{"formula": "CuTb₂Ge₄O₁₂", "sg": "P1̄, #2", "xc": "HSE06", "remark": "4f levels left out", "computed E_gap [eV]": 4.43}
{"formula": "Co₃MnNb₂", "sg": "P6₃/mmc, #194", "xc": "r2SCAN", "E_f [eV per atom]": -0.08}
{"formula": "B-Ta2O5", "sg": "C2/c", "xc": "HSE06", "E_f [eV per atom]": -2.93, "measured": "Ta2O5 (phase not stated): formation enthalpy = -2020 kJ/mol"}
{"formula": "Rb₃PbNb₄P₈O₃₂", "sg": "Cm, #8", "xc": "HSE06", "remark": "the magnetic order is undecided", "largest atomic magnetic moment [μ_B]": 0.46, "μ_0M [T]": 0.02}
{"formula": "FeNbSi₂", "sg": "Pbam, #55", "xc": "r2SCAN", "computed E_gap [eV]": 0.00}
{"formula": "Zr5NbC5", "sg": "C2/m", "xc": "r2SCAN", "shear modulus [GPa]": 146, "elastic modulus [GPa]": 357}
{"formula": "Mn₂B₃", "sg": "Cmcm, #63", "xc": "r²SCAN+rVV10", "shear modulus [GPa]": 182, "elastic modulus [GPa]": 432}
{"formula": "Ag₂ZrSi₂(1 1 0) surface", "sg": "I4/mmm, #139", "xc": "r2SCAN", "work function Φ [eV]": 4.46}
{"formula": "CrTiNbO6", "sg": "P42nm", "case": "(110) surface", "xc": "HSE06, as a correction to r²SCAN+U+rVV10", "remark": "the crystal distorts in a learned potential", "HSE06 ionization potential [eV]": 8.09, "depth of the HSE06 conduction band edge below the vacuum level at the most stable surface [eV]": 4.76}
{"formula": "TlAlF4", "sg": "P4/mbm", "xc": "HSE06", "computed minimum direct energy gap [eV]": 5.41}
{"formula": "Pd₂TmSi(1 1 1) surface", "sg": "Pnma, #62", "xc": "r2SCAN", "work function Φ [eV]": 3.91}
{"formula": "Mg3MoO6", "sg": "R3", "xc": "HSE06", "computed minimum direct energy gap [eV]": 4.00, "computed band gap with SOC [eV]": 3.80}
{"formula": "Y3SnSe2", "sg": "C2/c", "xc": "r²SCAN+rVV10", "shear modulus [GPa]": 45, "elastic modulus [GPa]": 111}
{"formula": "Hf12TiN7", "sg": "R-3", "case": "interstitial N", "xc": "r2SCAN", "N binding energy (one added atom) [eV]": 4.14, "volume occupied by a single inserted N atom [Å3]": 0.0, "net cell magnetic moment change ΔM for one added N atom [μ_B]": 0.00}
{"formula": "K₃SbTe₃(1 0 0) surface", "sg": "P2₁3, #198", "xc": "r²SCAN+rVV10", "E_surf [J m-2]": 0.26}
{"formula": "BaSbO₂Cl", "sg": "Cmcm, #63", "xc": "r²SCAN+rVV10", "net magnetic moment μ [Bohr magnetons per atom]": 0.00}
{"formula": "SnBi₁₂O₂₀", "sg": "I23, #197", "case": "lead incorporated on the bismuth sublattice", "xc": "the study of a defect (r²SCAN, along one configuration coordinate)", "Huang–Rhys parameter S of the defect center": 17.6, "room-temperature linewidth of the acceptor emission band [eV]": 0.55}
{"formula": "Dy₃NSe₃", "sg": "Pnma, #62", "xc": "r²SCAN+rVV10", "electron density-of-states effective mass [m0]": 0.66, "density of states effective mass of holes m_dh [m0]": 1.91, "minimum interband spacing to the next-higher band over near-edge electron states [eV]": 0.20, "m*_e along the lightest axis [m0]": 0.21, "electron effective mass in the heaviest direction [m0]": 1.46, "energy of the lowest opposite-spin conduction state above the conduction band minimum [eV]": 0.00}
{"formula": "chromium arsenide", "sg": "P6₃/mmc, #194", "xc": "r2SCAN", "largest atomic magnetic moment [μ_B]": 2.84, "μ_0M [T]": 0.00, "modulus of the electron spin polarization P(E_F) [%]": 0.00, "energy advantage of parallel spin alignment over the best alternative arrangement [meV per magnetic atom]": -26, "measured": "CrAs (MnP type, Pnma): ordered moment = 1.67 μB (for Cr, double helix); CrAs (zincblende, F-43m): saturation magnetisation = 0.704 T"}
{"formula": "HgCu₂GeTe₂S₂(1 1 3) surface", "sg": "Fmm2, #42", "xc": "r2SCAN", "E_surf [J m-2]": 0.30}
{"formula": "Ru₃V₂Mg", "sg": "P3̄m1, #164", "xc": "r²SCAN+rVV10", "bulk elastic modulus [GPa]": 235}
{"formula": "β-sodium ferrite", "xc": "r²SCAN+U", "shear modulus [GPa]": 29, "elastic modulus [GPa]": 77}
{"formula": "Ca5VO6", "sg": "C2/m", "xc": "r²SCAN+rVV10", "density [g/cm^3]": 3.74, "formation energy with respect to competing phases [meV per atom]": 34, "atomization energy per atom [eV per atom]": 5.84}
{"formula": "BeIn2Se4", "sg": "I-42m", "xc": "r²SCAN+rVV10", "net magnetic moment μ [Bohr magnetons per atom]": 0.00}